Simulation summary

zinc blende GaN, (110) facet, 9.6 Å thin film by DFT (PBE) -> surface energy 1.70 J/m²
rock salt ZrN (space group No. 225), (001) facet, 6.8 Å thin film by DFT (PBEsol) -> surface energy 1.60 J/m²
ordered NiGe0.5Si0.5 (space group No. 26), (010) facet, 5.8 Å thin film by DFT (PBE) -> surface energy 1.90 J/m²
ZrHfCN (space group No. 123), (110) facet, 9.2 Å thin film by DFT (PBE) -> surface energy 1.44 J/m²
MoPt2-type Ni2V, (001) facet, 7.5 Å thin film by MEAM (force field) -> surface energy 2.44 J/m²
GaInBP3 (space group No. 156), (11-20) facet, 7.5 Å thin film by PW91 (remark: doubtful: it includes the strain energy of another functional's geometry) -> surface energy 0.29 J/m²
M'-TaYO4 (space group No. 13), (010) facet, 5.4 Å thin film by SevenNet-0 (machine-learned potential) -> surface energy 0.57 J/m²
orthorhombic MgLiN, (001) facet, 7.5 Å thin film by DFT (PBE) (remark: doubtful: it includes the strain energy of another functional's geometry) -> surface energy 1.77 J/m²
NiCoFe (space group No. 44), (010) facet, 5.2 Å thin film by MACE-MPA-0 (machine-learned potential) -> surface energy 2.40 J/m²
CoCuSr4N4 (space group No. 12), (100) facet, 12.4 Å thin film by DFT (PBEsol) -> surface energy 0.67 J/m²
BaSi2 (space group No. 191), (11-20) facet, 4.1 Å thin film by DFT (PBEsol) -> surface energy 0.67 J/m²
NbTaCN (space group No. 160), (11-20) facet, 6.3 Å thin film by DFT (PBEsol) -> surface energy 3.02 J/m²
NbTaHfC3 (space group No. 44), (010) facet, 6.7 Å thin film by DFT (PBE) (remark: doubtful: it includes the strain energy of another functional's geometry) -> surface energy 1.54 J/m²
Ga3NAs2 (space group No. 119), (100) facet, 5.7 Å thin film by PET-OMat-S (machine-learned potential) -> surface energy 0.59 J/m²
alpha-Al2O3 (space group No. 167), (0001) facet, 6.6 Å thin film by PBEsol+D3(BJ) (remark: doubtful: it includes the strain energy of another functional's geometry) -> surface energy 2.24 J/m²; vs experiment: Al2O3 (R-3c): mean surface energy = 1 J/m² (from equilibrium with liquid nickel, sessile drop)
ordered W0.5Mo0.5 (space group No. 65), (010) facet, 6.7 Å thin film by DFT (PBEsol) (remark: doubtful: it includes the strain energy of another functional's geometry) -> surface energy 3.43 J/m²
In3As2Sb (space group P3m1), (11-20) surface, 6.6 Å film by SevenNet-l3i5+D3(BJ) (machine-learned potential) -> surface energy 0.55 J/m²
ReSTe (space group No. 216), (001) facet, 15.2 Å thin film by PET-MAD-S 1.6 (machine-learned potential) -> surface energy 0.59 J/m²
TiCoSi (space group P-62m), (10-10) surface, 10.4 Å film by MACE-MPA-0 (machine-learned potential) -> surface energy 2.70 J/m²
PdNbY (space group No. 107), (110) facet, 9.1 Å thin film by DFT (PBEsol) -> surface energy 1.39 J/m²
Pb3S2Se (space group No. 164), (11-20) facet, 8.4 Å thin film by DFT (PBE) (remark: doubtful: it includes the strain energy of another functional's geometry) -> surface energy 0.23 J/m²
TaP (space group No. 109), (110) facet, 5.9 Å thin film by DFT (PBE) (remark: doubtful: it includes the strain energy of another functional's geometry) -> surface energy 2.27 J/m²
rutile-type SiO2, (001) facet, 5.4 Å thin film by PW91 (remark: doubtful: it includes the strain energy of another functional's geometry) -> surface energy 1.16 J/m²; vs experiment: SiO2 (amorphous): mean surface energy = 0.259 J/m² (296 K, heat of solution)
Sn2ZnNa6 (space group No. 12), (010) facet, 8.1 Å thin film by DFT-LDA (remark: doubtful: it includes the strain energy of another functional's geometry) -> surface energy 0.47 J/m²